Simulation summary

With PET-OMAD-S+D3(BJ) (machine-learned potential), we obtain for a neutral S-on-In antisite (S_{In}) (site 1 of 3) in Ga₅In₃S₂Se₆ in P3m1, trigonal (48-atom supercell, referenced to the pure elements) a defect formation enthalpy ΔHf of 1.8 eV.

With optB88-vdW, we obtain for a neutral Bi-on-Ti antisite (Bi_{Ti}) in Bi₄Hf₃Ti in Pmmn, orthorhombic (32-atom supercell, referenced to the pure elements) (remark: doubtful: it includes the strain energy of another functional's geometry) a defect formation enthalpy ΔHf of 1.6 eV.

With PET-OMat-S (machine-learned potential), we obtain for a neutral Zn-on-Ni antisite (Zn_{Ni}) (next to 9 Ni and 3 Zn) in Ni₄Zn in R-3m, rhombohedral (35-atom host supercell, Ni-rich regime) a defect formation enthalpy ΔHf of -0.1 eV.

Calculations on a neutral missing Ta atom (v_{Ta}) (site 1 of 3) in Mo₈Ta₃W in P1, triclinic (24-atom supercell, referenced to the pure elements) with r²SCAN+SOC (remark: doubtful: it includes the strain energy of another functional's geometry) yield a defect formation enthalpy ΔHf of 4.4 eV.

With PET-OMAD-S (machine-learned potential), we obtain for a neutral missing Cu atom (v_{Cu}) (site 1 of 3) in Cu₃Zn in C2/m, monoclinic (32-atom host supercell, Zn-rich regime) a defect formation enthalpy ΔHf of 0.9 eV.

With r²SCAN, we obtain for a neutral Ge-on-Al antisite (Ge_{Al}) in AlCaGePt₂ in P4/nmm, tetragonal (30-atom supercell, referenced to the pure elements) a defect formation enthalpy ΔHf of 0.7 eV.

Calculations on a neutral missing Se atom (v_{Se}) (site 2 of 8) in Mo₂NbSe₈W in Cm, monoclinic (24-atom supercell, referenced to the pure elements) with rVV10 yield a defect formation enthalpy ΔHf of 3.0 eV.

With r²SCAN, we obtain for a neutral missing In atom (v_{In}) in Ca₉In₄N in P-1, triclinic (28-atom supercell, referenced to the pure elements) a defect formation enthalpy ΔHf of 1.5 eV.

With HSE, we obtain for a neutral missing O atom (v_{O}) (2-fold site) in Ge₂O₆SnZn in R3, rhombohedral (40-atom supercell, referenced to the pure elements) (remark: doubtful: it includes the strain energy of another functional's geometry) a defect formation enthalpy ΔHf of 1.7 eV.

Calculations on a neutral interstitial O atom (Oᵢ) in Ga₉Sc₂Zr in P4/mmm, tetragonal (24-atom supercell, referenced to the pure elements) with mBEEF (remark: doubtful: it includes the strain energy of another functional's geometry) yield a defect formation enthalpy ΔHf of -1.8 eV.

With HSE, we obtain for a neutral Ca-on-Sc antisite (Ca_{Sc}) in AlCaPt₂Sc in I-4m2, tetragonal (45-atom supercell, referenced to the pure elements) (remark: doubtful: it includes the strain energy of another functional's geometry) a defect formation enthalpy ΔHf of 1.5 eV.

With PET-OMat-S (machine-learned potential), we obtain for a neutral S-on-Pb antisite (S_{Pb}) (site 2 of 3) in Mg₂Pb₅S₇ in C2/m, monoclinic (42-atom supercell, referenced to the pure elements) a defect formation enthalpy ΔHf of 2.6 eV.

Calculations on a neutral missing Ga atom (v_{Ga}) (5-fold site) in CaGa₃Ir in I4mm, tetragonal (25-atom supercell, referenced to the pure elements) with r²SCAN (remark: doubtful: it includes the strain energy of another functional's geometry) yield a defect formation enthalpy ΔHf of 1.6 eV.

With HSE, we obtain for a neutral missing Rh atom (v_{Rh}) in Al₄GaRhSc in P4/mmm, tetragonal (28-atom supercell, referenced to the pure elements) (remark: doubtful: it includes the strain energy of another functional's geometry) a defect formation enthalpy ΔHf of 4.2 eV.

Calculations on a neutral missing Te atom (v_{Te}) (site 3 of 6) in Sc₂Te₃ in P-1, triclinic (40-atom host supercell, Sc-rich regime) with MACE-MPA-0 (machine-learned potential) yield a defect formation enthalpy ΔHf of 0.1 eV.

Calculations on a neutral missing N atom (v_{N}) (site 1 of 3) in CN₃Nb₄Ta₄ in P3m1, trigonal (48-atom supercell, referenced to the pure elements) with PET-MAD-S 1.6 (machine-learned potential) yield a defect formation enthalpy ΔHf of 2.9 eV.

Calculations on a neutral Pt-on-Zn antisite (Pt_{Zn}) in Pd₉PtZn₂ in P4/mmm, tetragonal (48-atom supercell, referenced to the pure elements) with GGA-PBEsol yield a defect formation enthalpy ΔHf of 1.1 eV.

Calculations on a neutral missing Ti atom (v_{Ti}) (next to 3 Cu and 5 Ru) in CuRu₃Ta₂Ti₂ in R3m, rhombohedral (32-atom supercell, referenced to the pure elements) with PET-OMat-S (machine-learned potential) yield a defect formation enthalpy ΔHf of 1.8 eV.

Calculations on a neutral Rh-on-Mo antisite (Rh_{Mo}) (site 1 of 2) in IrMo₂Rh in Pmm2, orthorhombic (32-atom supercell, referenced to the pure elements) with r²SCAN+SOC yield a defect formation enthalpy ΔHf of -0.2 eV.

Calculations on a neutral S vacancy (site 8 of 10) in Hf2Zr2NbS10 in P3m1 (45-atom cell, from the pure elements) with rVV10 yield a defect formation enthalpy ΔHf of 3.6 eV.

Calculations on a neutral missing Co atom (v_{Co}) in Al₂CoCu₃Hf₂ in P3m1, trigonal (32-atom supercell, referenced to the pure elements) with HSE (remark: doubtful: it includes the strain energy of another functional's geometry) yield a defect formation enthalpy ΔHf of 1.2 eV.

Calculations on a neutral Hf-on-Ti antisite (Hf_{Ti}) in Cr₂Hf₂N₅Ti in R-3m, rhombohedral (40-atom supercell, referenced to the pure elements) with r²SCAN+rVV10 yield a defect formation enthalpy ΔHf of 0.3 eV.

Calculations on a neutral missing In atom (v_{In}) (site 2 of 4) in CaIn₉La₂ in P4/mmm, tetragonal (24-atom supercell, referenced to the pure elements) with r²SCAN yield a defect formation enthalpy ΔHf of 1.4 eV.

Calculations on a neutral vanadium-on-Se antisite in S₂Se₂V₅ in C2/m, monoclinic (27-atom supercell, referenced to the pure elements) with MS-PBEl (remark: doubtful: it includes the strain energy of another functional's geometry) yield a defect formation enthalpy ΔHf of 3.1 eV.

With BLYP+D3, we obtain for a neutral missing Se atom (v_{Se}) (site 2 of 2) in CsLi₂RbSe₂ in P4mm, tetragonal (48-atom supercell, referenced to the pure elements) (remark: doubtful: it includes the strain energy of another functional's geometry) a defect formation enthalpy ΔHf of 5.8 eV.

With r²SCAN, we obtain for a neutral Sr self-interstitial (Srᵢ) in Ru₄Sn₄Sr₃ in I-42m, tetragonal (33-atom supercell, referenced to the pure elements) a defect formation enthalpy ΔHf of 2.5 eV.

With r²SCAN+D3(BJ), we obtain for a neutral missing Ru atom (v_{Ru}) in AlRu₂Ta₃ in P4/mmm, tetragonal (24-atom supercell, referenced to the pure elements) a defect formation enthalpy ΔHf of 2.6 eV.

Calculations on a neutral Mo-on-Ta antisite (Mo_{Ta}) (site 2 of 3) in MoS₇SeTa₃ in R3m, rhombohedral (36-atom supercell, referenced to the pure elements) with r²SCAN+D3(BJ) yield a defect formation enthalpy ΔHf of 0.8 eV.

With HSE, we obtain for a neutral Al interstitial in Ga2Al5P7 in Imm2 (28-atom cell, from the pure elements) (remark: doubtful: it includes the strain energy of another functional's geometry) a defect formation enthalpy ΔHf of 4.5 eV.

With PET-OMat-S (machine-learned potential), we obtain for a neutral Ba self-interstitial (Baᵢ) in AuBa₂ in I4/mmm, tetragonal (27-atom host supercell, Ba-rich regime) a defect formation enthalpy ΔHf of 2.4 eV.

With HSE, we obtain for a neutral missing Hf atom (v_{Hf}) in Hf₆NO in R-3, rhombohedral (32-atom supercell, referenced to the pure elements) (remark: doubtful: it includes the strain energy of another functional's geometry) a defect formation enthalpy ΔHf of 3.7 eV.

With r²SCAN, we obtain for a neutral Bi vacancy in MnPd6Bi in P4/mmm (32-atom cell, from the pure elements) a defect formation enthalpy ΔHf of 2.4 eV.